DFT results

r²SCAN gives trigonal PbMn2Cl6 (No. 162) (uniaxial ε_[0001] = +2%, ε⊥ = 0) (remark: doubtful) a hole mass (harmonic mean over directions) of 1.557 m_e.
HSE predicts that La3CdO4 (Pm-3m) has a density of states within about 0.4 eV of the Fermi level of 0.296 states/eV per atom.
PET-OMat-S (machine-learned potential) gives tetragonal SrPt3B (No. 99) a lowest optical phonon at the zone centre (negative if imaginary) of 84.20 cm⁻¹.
MVS gives rhombohedral ZrMnZn3Hg (No. 160) a theoretical band gap of 0.00 eV.
r²SCAN predicts that tetragonal Cu5SnSi (No. 123) (uniaxial ε_[110] = -3%, ε⊥ = 0) has a mean distance to the nearest neighbour of 2.431 Å, a shortest distance from Cu to its first shell of neighbours of 2.341 Å and a longest distance from Cu to its first shell of neighbours of 3.071 Å.
HSE predicts that orthorhombic Co2NiCuAl4 (No. 25) (remark: without LO-TO splitting) has a top optical phonon of 376 cm⁻¹.
r2SCANh predicts that Ag3P11 (Cm) (+2% biaxial strain in the (100) plane, other dimensions held) has an onset of strong absorption (10 per μm) of 2.420 eV, a reflectance at 589 nm of 33.32 %, a refractive index at 589 nm of 3.728, an extinction coefficient at 589 nm of 0.100, a refractive index at 193 nm of 1.945 and an extinction coefficient at 193 nm of 2.220.
PET-OMat-S (machine-learned potential) predicts that rhombohedral Ta5C3P2 (No. 166) ([0001] axis strained uniaxially by +1.5%) has a volume of 13.1 Å³ per atom.